Calculated properties

r2SCAN run on InGaZnO₄ with an amorphous structure, O atom (bonded to 2 In and 1 Zn; to 3 In and 1 Zn without the defect; 1.89 Å from the defect) at interstitial H (charge +1; as a hydroxyl; nearest metals Zn at 2.5 Å, Zn at 2.5 Å, In at 2.6 Å, In at 2.8 Å and In at 3.1 Å) (remark: such values missed their lab check; a learned potential made the glass; includes a lasting rearrangement of the glass) finished: quadrupole coupling C_Q of ¹⁷O = 4.55 MHz, field-gradient asymmetry η = 0.58